Computed values

the junction between Na0.5Ag0.5NbO3 and CaSn0.5Ti0.5O3, pseudomorphic on SrTiO3(001) was studied in a dielectric-dependent hybrid + spin-orbit coupling, where its valence band offset (Na0.5Ag0.5NbO3 relative to CaSn0.5Ti0.5O3) equals 1.139 eV, its calculated energy gap of Na0.5Ag0.5NbO3 equals 2.487 eV and its calculated energy gap of CaSn0.5Ti0.5O3 equals 5.273 eV.
Within r2SCAN+rVV10 with HSE06 band edges, P6/mmm SrPd5(0001) on P-3m1 TiS2(0001) (remark: this method failed a lab check: a barrier's change between two metals on one substrate) is found to have an n-type Schottky barrier of 0.25 eV and a p-type Schottky barrier of 0.36 eV.
Within r2SCAN+rVV10, Co (0001) on PtCoO2 (11−20) is found to have a separation work of 2.82 J m⁻², a work of adhesion W_ad (at most 2γ_metal) of 2.82 J m⁻², a Young's contact angle of 84 deg and a film–substrate separation of 1.87 Å.
Within r2SCAN with HSE06 band edges, the Ta3W/amorphous Al2O3 interface (remark: a learned potential made the glass; doubtful) is found to have a p-type Schottky barrier of 4.51 eV.
the K impurity in Ti at T = 500 K was studied in r2SCAN, where its Gibbs free energy of grain boundary segregation equals -0.330 eV, its minimum segregation energy equals -0.727 eV and its solute misfit volume equals 12.694 Å3.
Within r2SCAN, WP2 on BP (110) is found to have an energy per unit interface area of 2.16 J m⁻².
Within r2SCAN, Zn on Cd2SeTe (001) is found to have an energy per unit interface area of 0.24 J m⁻².
Within r2SCAN, the largely disordered Cd3Ir/amorphous ZrO2 interface, interfacial oxygen 4.5 nm⁻² (remark: a learned potential made the glass) is found to have a work function of the separated electrode of 5.113 eV.